DFT results

- FeCoPBr (Pmm2), sheet, 1 layer: rev-vdW-DF2 computed energy band gap 0.00 eV
- CuBS2 (I-42d), Ge substituting for Cu, 1 in 8: DFT (LDA) (remark: doubtful) net magnetic moment of the simulation cell (spin only) 0.000 μB, maximum local spin moment 0.000 μB
- ScY2Mg (No. 123): PET-MAD-S 1.6 (machine-learned potential) bulk modulus B_0 39 GPa
- AlMnScS4 (No. 74), neutral scandium-on-manganese antisite defect, vs. pure elements, 28 atoms/cell: DFT (r2SCAN) formation energy -2.53 eV
- Nb4TaSe2S2 (No. 12), neutral tantalum-on-selenium antisite defect, cell size N_atoms = 27: DFT (r2SCAN) mean outward relaxation of the nearest neighbours around the defect -0.003 angstrom, maximum change in position of a host atom 0.127 angstrom
- Hf2ZrS4Se2 (P-3m1), neutral Se vacancy, 36-atom cell, from the pure elements: HSE06+D3(BJ) (remark: doubtful: it includes the strain energy of another functional's geometry) formation energy 4.03 eV
- SnSiGe2 (P3m1), Sb substituting for Si (next to 1 Ge and 3 Si), 1 in 8: hybrid DFT (HSE06) density of states within about 0.4 eV of the Fermi energy 0.193 states/eV per atom
- InRbP (010) surface (No. 12), 8.3 Å slab: DFT (r2SCAN) ionization potential 2.72 eV
- half-Heusler PdMgSb (110) surface, 19.9 Å slab: HISS (remark: doubtful: it includes the strain energy of another functional's geometry) surface energy per unit area 0.96 J/m2
- CoFeMn6 (No. 123), nickel substitutional on iron, 1 of 4 replaced: DFT (PBEsol) (remark: doubtful) a 4.926 angstrom, unit cell dimension c 3.452 angstrom, mean distance between the dopant and its 12 nearest neighbours 2.465 angstrom, per-atom volume change ΔV/V_0 0.104 %
- TiZrS4 (No. 12), arsenic substitutional on sulfur (next to 2 Ti and 1 Zr), 1 of 24 replaced: HSE06+D3(BJ) computed largest energy gap near the Fermi level 0.453 eV, computed E_gap (HOMO-LUMO) 0.000 eV
- Zn2AuPd8 (100) surface (No. 12), 13.1 Å slab: DFT (r2SCAN) density of states within about 0.2 eV of the Fermi energy 0.840 states/eV per atom
- GaFrSSe (No. 2): hybrid DFT (HSE06) computed energy band gap 3.55 eV
- Be3N2 (10-10) surface (No. 194), 7.4 Å slab: DFT (r2SCAN) conduction band minimum below the vacuum level 1.91 eV
- AuLa2Ge (No. 225): PET-OMat-S (machine-learned potential) mean atomic volume 27.0 Å³/atom
- RbGeF2Cl (010) surface (No. 11), 9.0 Å slab: optB88-vdW ionization potential 5.99 eV